Crystal; Case; Theory; HOMO energy [eV]; LUMO energy (may be a diffuse state) [eV]; Continuum solvation energy [kJ/mol]; Dipole moment (about the center of mass) [D]
aqueous [Pt(C3H2O4)(OH)(H2O)]⁻ ion; "square planar, singlet, ligand bound by 2 carboxyl O; ligand, in any protonation state: malonate"; ωB97M-V/SMD//B3LYP-D4 with no outer waters; -8.590; 0.713; -305.3; 11.93
[Ce(C4H4O6)(OH)(H2O)4]⁺ in aqueous solution; "dodecahedral, singlet, ligand bound by 1 alcohol OH and 2 carboxyl O, protonated at alcohol O and coordinated alcohol O; ligand, in any protonation state: L-tartrate"; ωB97M-V/SMD//B3LYP-D4 with no outer waters; -10.010; -1.888; -543.9; 27.33
aqueous [Fe(C3H4N2)2(H2O)4]²⁺; "octahedral, quintet, ligand bound by 2 ring N, protonated at ring N ×2; ligand, in any protonation state: pyrazole"; ωB97M-V/SMD//B3LYP-D4 with no outer waters; -8.855; 0.489; -764.5; 3.29
[Ca(C2HO4)(H2O)6]⁺ in aqueous solution; "dodecahedral, singlet, ligand bound by 2 carboxyl O, protonated at carboxyl O; ligand, in any protonation state: oxalate"; ωB97M-V/SMD//B3LYP-D4 with no outer waters; -10.271; 0.408; -404.0; 20.44